Compound & Symmetry & Case & Theory & Remark & Result \\
\hline
bare β-Si₃N₄ (101̄0) surface & - & surface N atom (bonded to 3 Si; 2.0 Å below the adsorbate-free surface's top heavy atom; N-Si 1.74 to 1.78 Å; one of 2 alike) beside reacted InMe3 (split into CH3In (on N) and 2 × CH3 (on Si)), surface coverage 0.76 nm⁻² & r2SCAN on r2SCAN+rVV10 geometries & other products may be lower & Bader charge of N (ground state) -2.31 e; Bader charge of N (with the core hole, counting its charge) -1.74 e \\
wurtzite GaN & P6₃mc & complex of a S-on-N substitution and a Sc-on-Ga substitution (S_N–Sc_Ga), in the q = +1 charge state & r2SCAN & - & Bader charge of N (mean over 3 atoms 2.4 Å from the defect's centre) -1.66 e; Bader charge of Ga (mean over 3 atoms 2.9 Å from the defect's centre) 1.55 e; Bader charge of N (mean over 4 atoms 3.5 Å from the defect's centre) -1.60 e; Bader charge of N (one atom 3.7 Å from the defect's centre) -1.66 e; Bader charge of Ga (mean over 3 atoms 3.8 Å from the defect's centre) 1.59 e; Bader charge of Ga (one atom 5.7 Å from the defect's centre) 1.61 e \\
hydroxylated α-Al₂O₃(0001) slab carrying 15.3 bridging OH groups per square nanometer of surface & - & N atom (in a molecule with no bond to the surface; bonded to 2 C and Si; accepting an H bond from O) of intact adsorbed SiMe3(NMe2), surface coverage 0.73 nm⁻² & r2SCAN on r2SCAN+rVV10 geometries & - & Bader charge of N (ground state) -1.50 e; Bader charge of N (with the core hole, counting its charge) -1.32 e; adsorbate's gain of Bader electrons with the core hole (which overstates the charge transfer) 0.08 \\